compound	symmetry	case	method	electron affinity χ [eV]
Na2TiO3	-	(001) film, about 8 Å thick, with Ag for the outermost Na	DFT-HSE06	3.1
CeSiO4	I41/amd	(110) surface, 9.9 Å film	DFT-HSE06	5.1